Calculated properties

Q: What does PBEsol give for ScPt2Cd (P4/mmm)?
A: The ΔE$_{f}$ is -0.78 eV/atom.